Simulation summary

At the optB86b-vdW level, La2YCu3O6 (C2/m) (remark: doubtful: it includes the strain energy of another functional's geometry) shows an E_form of -2.50 eV/atom.
According to r2SCAN, titanium monoaluminide (No. 51) has an E_form of -0.41 eV/atom. When TiAl (P4/mmm) is measured, the formation enthalpy is -75 kJ/mol.